alpha-HGaO2(010) slab, 7.4 Å film / DFT-PBEsol / electron affinity 4.13 eV
monoclinic ZnMgO2(010) slab (No. 12), 6.0 Å film / DFT-PBEsol / electron affinity 3.94 eV
monoclinic Bi2Sb2S3Te3 (No. 8), 2D slab, 1 layer / DFT (LDA) / electron affinity 4.78 eV
wurtzite InAs (P63mc), (10-10) surface, 14.9 Å film / DFT-PBEsol / electron affinity 4.46 eV; vs measured: InAs (zincblende, F-43m): electron affinity 4.9 eV (298 K)
trigonal TlKBr2(11-20) slab (No. 164), 4.5 Å film / DFT-PBEsol / electron affinity 2.13 eV
orthorhombic TiZr2HfS8 (No. 38), 2D slab, 2 layers / DFT-HSE06 (remark: doubtful) / electron affinity 5.26 eV
monoclinic SnGe2SeTe2(010) slab (No. 8), 6.3 Å film / DFT-PBE / electron affinity 4.06 eV
rhombohedral AlGaSb2(11-20) slab (No. 160), 8.8 Å film / DFT-PBEsol / electron affinity 4.06 eV
rhombohedral MoS2, 2D slab, 3 layers / DFT (LDA) (remark: doubtful) / electron affinity 4.46 eV; vs measured: MoS2 (P63/mmc): electron affinity 4 eV
wurtzite CdS(10-10) slab, 14.3 Å film / DFT-PBE / electron affinity 4.46 eV; vs measured: CdS (P63mc): electron affinity 4.5 eV (approximate value)
rhombohedral AlGaSbAs(11-20) slab (No. 160), 4.2 Å film / r²SCAN+D3(BJ) / electron affinity 3.63 eV
chalcopyrite MgGeP2(110) slab, 8.2 Å film / rev-vdW-DF2 / electron affinity 4.47 eV
InSb-I(110) slab, 11.5 Å film / HSE06+D3(BJ) / electron affinity 3.70 eV; vs measured: electron affinity 4.59 eV (single crystal, (110) face, photoelectric threshold minus gap)
C (Fd-3m), (110) surface, 16.4 Å film, hydrogen-capped / PBE0@PBE / electron affinity 0.53 eV
rutile GeO2(110) slab, 6.3 Å film / DFT-r2SCAN / electron affinity 5.83 eV
rhombohedral B2O3 (No. 167), 2D slab, 2 layers / DFT-r2SCAN / electron affinity 1.71 eV